| Crystal | Symmetry | System | Functional | Result |
|---|---|---|---|---|
| hexagonal lanthanum indium oxide | P63cm, No. 185 | (11-20) surface plane, outermost layer InO2, subsurface La2O2 | r2SCAN | Δz of surface O (positive away from the slab center) -0.03 angstrom; Δz of surface In (positive away from the slab center) -0.31 angstrom |
| tetragonal Hf2NbSb | P4/mmm, No. 123 | (001) surface plane, outermost layer half a plane of Sb, subsurface Hf | r2SCAN | Δz of surface Sb (positive away from the slab center) -0.10 angstrom |